tellurium dioxide (space group Ima2, No. 46), +3% shear strain between [001] and [100]; r2SCAN; strain-induced change in total energy: 0.465 meV atom⁻¹; shear stress component: 0.308 GPa
In2B2As3Sb (space group Fmm2, No. 42), at 1 GPa; HSE06; D(E) averaged from about 0.2 eV below to about 0.2 eV above EF: 0.010 states/eV per atom
VMnPt4Al2 (space group P4mm), +0.75% shear strain between [100] and [001]; PBEsol; mean nearest-neighbour (NN) spacing: 2.673 Å; shortest Mn nearest-neighbour distance: 2.669 Å; longest Mn bond length in the first coordination shell: 2.791 Å
C8O4S2 (space group Pca2_1, No. 29); TASK; calculated lowest direct band-gap energy E_dir: 1.881 eV